Calculated properties

formula	symmetry	case	functional	average Zn–Te nearest-neighbor distance [Å]	average Zn–S nearest-neighbor distance [Å]
ZnS0.889Te0.111	F-43m, no. 216	random-alloy phase	r2SCAN+rVV10	2.56	2.34